DFT results

We ran r²SCAN with HSE06 band edges on magnesium incorporated on the lithium sublattice (Mg_Li) in Li7TaO6 (R3, no. 146) (3a (0, 0, 0), allowed μi giving the lowest defect ΔHf) (remark: further charges may be stable) and found that its defect formation energy at the valence band maximum (q = +1) is -3.63 eV and its defect formation energy at the valence band maximum (q = 0) is 1.06 eV.

When the (101) surface of Fe2Pd3Au (P4/mmm) (ending in FePd over PdAu) is calculated with r2SCAN, the m_loc of the uppermost Fe sites is 3.28 Bohr magnetons and the m_loc of the uppermost Pd sites is 0.28 Bohr magnetons.

We ran HSE06 on interstitial hydrogen (H_i) in γ-InSe and found that its (+1/−1) charge transition level above the VBM is 0.80 eV and its (+1/−1) charge transition level below the CBM is 0.35 eV.

We ran r2SCAN on the (001) facet of güggenite (Cu2MgO3) (Mg termination above O and 2 Cu, from the bulk band edges) and found that its VBM depth below vacuum is 3.66 eV.